Calculated properties

At the r2SCAN meta-GGA level, cubic Sc2PdZn (#225) shows a wavelength (dip in reflectance) of 530 nm and a reflectance (dip in reflectance) of 27 %. At the r2SCAN meta-GGA level, rhombohedral Eu4N2HBr (#166) shows a wavelength (dip in reflectance) of 720 nm and a reflectance (dip in reflectance) of 12 %. At the r2SCAN meta-GGA level, tetragonal La2NiIn10 (#139) shows a wavelength (dip in reflectance) of 530 nm and a reflectance (dip in reflectance) of 59 %. At the r2SCAN meta-GGA level, LaAgAs (P63/mmc) shows a wavelength (dip in reflectance) of 670 nm and a reflectance (dip in reflectance) of 37 %. At the r2SCAN meta-GGA level, orthorhombic ScPt (#62) shows a wavelength (dip in reflectance) of 690 nm and a reflectance (dip in reflectance) of 45 %. According to r2SCAN+U, monoclinic V6O13 (#12) has a wavelength (dip in reflectance) of 520 nm and a reflectance (dip in reflectance) of 18 %. According to r2SCAN meta-GGA, orthorhombic LiNb2O5 (#63) has a wavelength (dip in reflectance) of 520 nm and a reflectance (dip in reflectance) of 6 %. At the r2SCAN meta-GGA level, orthorhombic Sr3Au4Al4 (#71) shows a wavelength (dip in reflectance) of 430 nm and a reflectance (dip in reflectance) of 44 %.